Experiment gives SnS2 (P-3m1) a formation enthalpy of -153.6 kJ/mol (298 K). According to r2SCAN+rVV10, SnS$_2$ (R$\bar{3}$m) has a ΔH$_f$ of -0.52 eV/atom. At the r2SCAN level, TaNiB$_2$ (Cmcm) shows a ΔH$_f$ of -0.64 eV/atom.